Calculated properties

DD-RSH-CAM predicts that orthorhombic CdBe3S3Se in Pmm2, no. 25 (uniaxial [100] strain of +1.5%) has a calculated band-gap energy of 4.15 eV.
DFT (r2SCAN) predicts that beta-MnB (+2% biaxial (100) strain at constant perpendicular cell length) has a calculated band-gap energy of 0.00 eV. When unstrained MnB (Pnma) is measured, the band gap is 0 eV (a metal, no gap).
r2SCAN+D3(BJ) gives tetragonal InSe in I4/mmm, no. 139 a calculated band-gap energy of 0.00 eV. Experiment gives InSe (phase not stated) a band gap of 1.3 eV (298 K, direct, bulk).
HSEsol+SOC gives trigonal LaZrNi2Ge2 in P-3m1, no. 164 a calculated band-gap energy of 0.00 eV.
DD-r2SCANH gives cubic RhAsS in P2_13, no. 198 a calculated band-gap energy of 1.75 eV. When RhAsS (phase not stated) is measured, the band gap is 1.2 eV.
HSE06+D3(BJ) gives BiTeS2 in C2 a calculated band-gap energy of 1.08 eV.
HSEsol gives monoclinic HfTiSe4 in P2/m, no. 10 (under biaxial strain of +2% in the (100) plane) a calculated band-gap energy of 0.55 eV.
r2SCAN+D3(BJ)-ATM predicts that geikielite (MgTiO3) in R-3, no. 148 (under biaxial strain of +2% in the (11-20) plane) has a calculated band-gap energy of 3.92 eV. As measured, unstrained MgTiO3 (R-3) has a band gap of 3.7 eV (298 K).